DFT results

wurtzite Al0.67Sc0.33N with In on 2.08% of the cation sites, stress-free, one quasi-random Al31Sc16InN48 cell
functional: r2SCAN+rVV10
remark: this method missed its lab check
optical permittivity perpendicular to c: 5.01
optical permittivity along c: 5.26

wz-Zn0.67Mg0.33O with a cation-site Be concentration of 16.7%, stress-free, one quasi-random Zn24Mg16Be8O48 cell
functional: HSE06
remark: the same calculation in r2SCAN+rVV10 missed its lab check
optical permittivity perpendicular to c: 3.24
optical permittivity along c: 3.30

wz-AlN with a cation-site Nd concentration of 33.3%, stress-free, one quasi-random Al32Nd16N48 cell
functional: LDA
remark: the same calculation in r2SCAN+rVV10 missed its lab check
optical permittivity perpendicular to c: 6.35
optical permittivity along c: 6.30

wurtzite AlN co-doped with Ca (16.7% of cation sites) and Zr (16.7% of cation sites), stress-free, one quasi-random Al32Ca8Zr8N48 cell
functional: PBEsol
remark: the same calculation in r2SCAN+rVV10 missed its lab check
optical permittivity perpendicular to c: 5.60
optical permittivity along c: 5.81

wurtzite Al0.67Sc0.33N with La on 8.33% of the cation sites, (0001) film at +3% biaxial strain, one quasi-random Al28Sc16La4N48 cell
functional: r2SCAN+rVV10
remark: this method missed its lab check
optical permittivity perpendicular to c: 5.50
optical permittivity along c: 5.69

wurtzite Al0.75Sc0.25N with Ca on 8.33% of the cation sites and Ti on 8.33% of the cation sites, stress-free, one quasi-random Al28Sc12Ti4Ca4N48 cell
functional: r²SCAN
remark: the same calculation in r2SCAN+rVV10 missed its lab check
optical permittivity perpendicular to c: 5.24
optical permittivity along c: 5.50

wz-Al0.83Sc0.17N with a cation-site Ga concentration of 8.33%, stress-free, one quasi-random Al36Sc8Ga4N48 cell
functional: HSE06
remark: the same calculation in r2SCAN+rVV10 missed its lab check
optical permittivity perpendicular to c: 4.52
optical permittivity along c: 4.71

wz-GaN with a cation-site In concentration of 8.33%, (0001) film at 0% biaxial strain, one quasi-random Ga44In4N48 cell
functional: r2SCAN+rVV10
remark: this method missed its lab check
optical permittivity perpendicular to c: 5.55
optical permittivity along c: 5.72

wz-GaN with a cation-site La concentration of 33.3%, (0001) film at +1% biaxial strain, one quasi-random Ga32La16N48 cell
functional: r²SCAN
remark: the same calculation in r2SCAN+rVV10 missed its lab check
optical permittivity perpendicular to c: 6.85
optical permittivity along c: 6.77

Sc-doped wurtzite GaN with Sc on 41.7% of cation sites, confined to alternate (0001) planes, stress-free, Ga28Sc20N48 cell
functional: PBEsol
remark: the same calculation in r2SCAN+rVV10 missed its lab check
optical permittivity perpendicular to c: 6.52
optical permittivity along c: 6.45

wz-Al0.75Sc0.25N with a cation-site La concentration of 16.7%, (0001) film at +1% biaxial strain, one quasi-random Al28Sc12La8N48 cell
functional: PBEsol
remark: the same calculation in r2SCAN+rVV10 missed its lab check
optical permittivity perpendicular to c: 6.25
optical permittivity along c: 6.41

wurtzite Al0.67Sc0.33N co-doped with Ca (4.17% of cation sites) and Ti (4.17% of cation sites), stress-free, one quasi-random Al28Sc16Ti2Ca2N48 cell
functional: LDA
remark: the same calculation in r2SCAN+rVV10 missed its lab check
optical permittivity perpendicular to c: 5.63
optical permittivity along c: 5.97

wurtzite AlN co-doped with Zn (8.33% of cation sites) and V (4.17% of cation sites), stress-free, one quasi-random Al42Zn4V2N48 cell
functional: LDA
remark: the same calculation in r2SCAN+rVV10 missed its lab check
optical permittivity perpendicular to c: 5.01
optical permittivity along c: 5.26

wz-GaN with a cation-site B concentration of 25%, stress-free, one quasi-random Ga36B12N48 cell
functional: HSE06
remark: the same calculation in r2SCAN+rVV10 missed its lab check
optical permittivity perpendicular to c: 5.06
optical permittivity along c: 5.26

wz-GaN with a cation-site B concentration of 4.17%, (0001) film at +1% biaxial strain, one quasi-random Ga46B2N48 cell
functional: PBEsol
remark: the same calculation in r2SCAN+rVV10 missed its lab check
optical permittivity perpendicular to c: 5.93
optical permittivity along c: 6.04

wz-AlN with a cation-site La concentration of 33.3%, (0001) film at +2% biaxial strain, one quasi-random Al32La16N48 cell
functional: r2SCAN+rVV10
remark: this method missed its lab check
optical permittivity perpendicular to c: 6.01
optical permittivity along c: 5.95